## amorphous In-Ga-O with In:Ga = 1:1, O atom (bonded to 2 In and 2 Ga; 3.30 Å from the defect) at interstitial H (charge +1; as a hydroxyl; nearest metals Ga at 2.3 Å, Ga at 2.5 Å, In at 2.7 Å, In at 2.8 Å and Ga at 3.3 Å)
HSE06 on r2SCAN geometries results
remark: such values missed their lab check; a learned potential made the glass; includes a lasting rearrangement of the glass
oxygen-17 quadrupolar coupling C_Q: 2.97 MHz

## amorphous In-Ga-O with In:Ga = 1:2, O atom (bonded to 3 Ga; 2.35 Å from the defect) at an O vacancy (charge 0; the missing O was bonded to 2 Ga; nearest metals Ga at 1.6 Å, Ga at 1.7 Å, Ga at 2.6 Å, In at 3.3 Å and In at 3.5 Å)
r2SCAN results
remark: such values missed their lab check; a learned potential made the glass
oxygen-17 quadrupolar coupling C_Q: 4.21 MHz
EFG asymmetry parameter η: 0.57

## amorphous Ga-Zn oxide (Ga:Zn = 1:1), O atom (bonded to 2 Ga and 1 Zn; to 1 Ga and 2 Zn without the defect; 3.83 Å from the defect) at an O vacancy (charge +2; the missing O was bonded to 2 Ga and 1 Zn; nearest metals Ga at 2.0 Å, Ga at 2.1 Å, Zn at 2.1 Å, Ga at 2.2 Å and Ga at 3.2 Å)
r2SCAN results
remark: such values missed their lab check; a learned potential made the glass; includes a lasting rearrangement of the glass
oxygen-17 quadrupolar coupling C_Q: 5.82 MHz
EFG asymmetry parameter η: 0.33

## amorphous In-Zn-O with In:Zn = 5:1, O atom (bonded to 4 In; 3.18 Å from the defect) at an O vacancy holding one H (charge +1; as H on metal; the missing O was bonded to 1 In and 2 Zn; nearest metals Zn at 1.8 Å, Zn at 1.9 Å, In at 2.0 Å, In at 3.2 Å and In at 3.7 Å)
HSE06 on r2SCAN geometries results
remark: such values missed their lab check; a learned potential made the glass
oxygen-17 quadrupolar coupling C_Q: -2.22 MHz

## amorphous 2:1:3 indium-gallium-zinc oxide, O atom (bonded to 1 In and 3 Zn; 2.78 Å from the defect) at interstitial H (charge +1; as a hydroxyl; nearest metals Zn at 2.2 Å, Zn at 2.4 Å, Zn at 2.4 Å, Zn at 2.5 Å and Zn at 3.2 Å)
LAK on r2SCAN geometries results
remark: such values missed their lab check; a learned potential made the glass; includes a lasting rearrangement of the glass; the sign means little, as η is near 1
oxygen-17 quadrupolar coupling C_Q: -1.90 MHz

## amorphous In-Zn-O with In:Zn = 2:1, O atom (bonded to 3 In and 1 Zn; 3.87 Å from the defect) at interstitial H (charge -1; as a hydroxyl; nearest metals In at 2.4 Å, In at 2.7 Å, In at 2.7 Å, In at 2.8 Å and Zn at 2.8 Å)
HSE06 on r2SCAN geometries results
remark: such values missed their lab check; a learned potential made the glass; the structure isn't a minimum in HSE06; it may ionize in a larger cell; metals trap two of the electrons, and in HSE06 such forms are almost never as stable as charge +1; the sign means little, as η is near 1
oxygen-17 quadrupolar coupling C_Q: -0.91 MHz

## amorphous 1:4:1 indium-gallium-zinc oxide, O atom (bonded to 2 Ga and 1 Zn; 3.23 Å from the defect) at an O vacancy (charge +2; the missing O was bonded to 2 Ga and 1 Zn; nearest metals Ga at 2.3 Å, Zn at 2.4 Å, Ga at 2.6 Å, Ga at 3.5 Å and Ga at 3.6 Å)
r2SCAN results
remark: such values missed their lab check; a learned potential made the glass
oxygen-17 quadrupolar coupling C_Q: 5.82 MHz
EFG asymmetry parameter η: 0.83

## amorphous Ga-Zn-O with Ga:Zn = 1:2, O atom (bonded to 2 Ga and 1 Zn at 1.84 to 2.02 Å), quenched structure 7, no defects
HSE06 on r2SCAN geometries results
remark: such values missed their lab check; a learned potential made the glass
oxygen-17 quadrupolar coupling C_Q: 4.82 MHz

## amorphous Ga-Zn-O with Ga:Zn = 5:1, O atom (bonded to 2 Ga and 1 Zn; 3.49 Å from the defect) at an O vacancy (charge 0; the missing O was bonded to 2 Ga and 1 Zn; nearest metals Ga at 1.2 Å, Ga at 1.6 Å, Zn at 2.5 Å, Ga at 3.1 Å and Ga at 3.3 Å)
LAK on r2SCAN geometries results
remark: such values missed their lab check; a learned potential made the glass
oxygen-17 quadrupolar coupling C_Q: 5.16 MHz

## amorphous Ga-Zn-O with Ga:Zn = 1:5, O atom (bonded to 3 Ga; 2.67 Å from the defect) at interstitial H (charge -1; as H on metal; nearest metals Zn at 1.6 Å, Ga at 1.7 Å, Ga at 3.1 Å, Zn at 3.2 Å and Zn at 3.4 Å)
r2SCAN results
remark: such values missed their lab check; a learned potential made the glass; usually not the lowest form at this charge
oxygen-17 quadrupolar coupling C_Q: 5.00 MHz
EFG asymmetry parameter η: 0.47

## amorphous In-Ga-Zn oxide (In:Ga:Zn = 2:3:1), O atom (bonded to 1 In and 2 Ga; to 1 In and 3 Ga without the defect; 3.17 Å from the defect) at an O vacancy holding one H (charge -1; as H on metal; the missing O was bonded to 1 In, 1 Ga and 1 Zn; nearest metals In at 1.8 Å, Zn at 2.1 Å, Ga at 2.3 Å, In at 3.2 Å and In at 3.3 Å)
LAK on r2SCAN geometries results
remark: such values missed their lab check; a learned potential made the glass; it may ionize in a larger cell; metals trap two of the electrons, and in HSE06 such forms are almost never as stable as charge +1; includes a lasting rearrangement of the glass
oxygen-17 quadrupolar coupling C_Q: 4.88 MHz

## amorphous In-Zn-O with In:Zn = 1:5, O atom (bonded to 1 In and 3 Zn; 3.22 Å from the defect) at an O vacancy (charge 0; the missing O was bonded to 1 In and 3 Zn; nearest metals Zn at 1.7 Å, Zn at 1.7 Å, Zn at 1.7 Å, In at 2.5 Å and In at 3.4 Å)
r2SCAN results
remark: such values missed their lab check; a learned potential made the glass
oxygen-17 quadrupolar coupling C_Q: 4.10 MHz
EFG asymmetry parameter η: 0.41

## amorphous Ga-Zn-O with Ga:Zn = 2:1, O atom (bonded to 2 Ga and 1 Zn at 1.83 to 1.96 Å) (the higher in coupling of 2 such), quenched structure 8, no defects
HSE06 on r2SCAN geometries results
remark: such values missed their lab check; a learned potential made the glass
oxygen-17 quadrupolar coupling C_Q: 5.72 MHz

## amorphous In-Ga oxide (In:Ga = 3:1), O atom (bonded to 4 In; 3.18 Å from the defect) at interstitial H (charge -1; as a hydroxyl; nearest metals In at 2.4 Å, In at 2.6 Å, In at 2.8 Å, In at 2.8 Å and In at 3.5 Å)
HSE06 on r2SCAN geometries results
remark: such values missed their lab check; a learned potential made the glass; it may ionize in a larger cell; metals trap two of the electrons, and in HSE06 such forms are almost never as stable as charge +1; includes a lasting rearrangement of the glass; the sign means little, as η is near 1
oxygen-17 quadrupolar coupling C_Q: -1.50 MHz

## amorphous 2:1:1 indium-gallium-zinc oxide, O atom (bonded to 3 In and 1 Zn at 1.98 to 2.28 Å), quenched structure 8, no defects
HSE06 on r2SCAN geometries results
remark: such values missed their lab check; a learned potential made the glass
oxygen-17 quadrupolar coupling C_Q: 1.78 MHz

## amorphous 3:1:1 indium-gallium-zinc oxide, O atom (bonded to 4 In; 3.28 Å from the defect) at interstitial H (charge -1; as a hydroxyl; nearest metals Zn at 2.4 Å, Zn at 2.7 Å, In at 2.7 Å, In at 2.9 Å and In at 2.9 Å)
LAK on r2SCAN geometries results
remark: such values missed their lab check; a learned potential made the glass; metals trap two of the electrons, and in HSE06 such forms are almost never as stable as charge +1; includes a lasting rearrangement of the glass
oxygen-17 quadrupolar coupling C_Q: -2.41 MHz

## amorphous In-Zn oxide (In:Zn = 1:2), O atom (bonded to 3 In and 1 Zn; 2.17 Å from the defect) at interstitial H (charge +1; as a hydroxyl; nearest metals Zn at 2.4 Å, Zn at 2.5 Å, In at 2.7 Å, In at 2.7 Å and Zn at 3.0 Å)
HSE06 on r2SCAN geometries results
remark: such values missed their lab check; a learned potential made the glass
oxygen-17 quadrupolar coupling C_Q: 1.95 MHz

## amorphous In-Ga-O with In:Ga = 2:1, O atom (bonded to 3 In and 1 Ga at 1.90 to 2.30 Å), quenched structure 5, no defects
r2SCAN results
remark: such values missed their lab check; a learned potential made the glass
oxygen-17 quadrupolar coupling C_Q: 3.28 MHz
EFG asymmetry parameter η: 0.46

## amorphous Ga2O3, O atom (bonded to 3 Ga at 1.91 to 1.94 Å), quenched structure 5, no defects
r2SCAN results
remark: such values missed their lab check; a learned potential made the glass
oxygen-17 quadrupolar coupling C_Q: 5.76 MHz
EFG asymmetry parameter η: 0.33

## amorphous In-Ga-O with In:Ga = 1:5, O atom (bonded to 1 In and 2 Ga; to 2 Ga without the defect; 3.52 Å from the defect) at an O vacancy (charge 0; the missing O was bonded to 1 In and 2 Ga; nearest metals Ga at 1.4 Å, In at 2.0 Å, Ga at 2.7 Å, Ga at 2.9 Å and Ga at 3.3 Å)
r2SCAN results
remark: such values missed their lab check; a learned potential made the glass
oxygen-17 quadrupolar coupling C_Q: 5.37 MHz
EFG asymmetry parameter η: 0.08

## amorphous In-Ga-Zn oxide (In:Ga:Zn = 1:1:2), O atom (bonded to 2 In and 2 Zn; 3.30 Å from the defect) at an O vacancy holding one H (charge +1; as H on metal; the missing O was bonded to 1 In, 1 Ga and 2 Zn; nearest metals Ga at 1.8 Å, Zn at 2.2 Å, In at 2.5 Å, Zn at 2.9 Å and Ga at 3.2 Å)
LAK on r2SCAN geometries results
remark: such values missed their lab check; a learned potential made the glass
oxygen-17 quadrupolar coupling C_Q: -4.47 MHz

## amorphous InGaZnO4, O atom (bonded to 1 In, 1 Ga and 1 Zn; 3.73 Å from the defect) at interstitial H (charge -1; as H on metal; nearest metals In at 1.8 Å, In at 2.2 Å, Zn at 2.4 Å, Ga at 3.1 Å and Ga at 3.3 Å)
r2SCAN results
remark: such values missed their lab check; a learned potential made the glass; usually not the lowest form at this charge; includes a lasting rearrangement of the glass
oxygen-17 quadrupolar coupling C_Q: -3.19 MHz
EFG asymmetry parameter η: 0.53

## amorphous In2O3, O atom (bonded to 4 In; 3.37 Å from the defect) at interstitial H (charge -1; as a hydroxyl; nearest metals In at 2.6 Å, In at 2.7 Å, In at 2.8 Å, In at 3.5 Å and In at 3.6 Å)
LAK on r2SCAN geometries results
remark: such values missed their lab check; a learned potential made the glass; the structure isn't a minimum in HSE06; it may ionize in a larger cell; metals trap two of the electrons, and in HSE06 such forms are almost never as stable as charge +1; includes a lasting rearrangement of the glass
oxygen-17 quadrupolar coupling C_Q: 3.04 MHz

## amorphous In-Zn-O with In:Zn = 1:3, O atom (bonded to 2 In and 2 Zn; 2.73 Å from the defect) at interstitial H (charge +1; as a hydroxyl; nearest metals Zn at 2.4 Å, Zn at 2.5 Å, In at 2.6 Å, In at 2.7 Å and In at 2.7 Å)
LAK on r2SCAN geometries results
remark: such values missed their lab check; a learned potential made the glass
oxygen-17 quadrupolar coupling C_Q: 1.77 MHz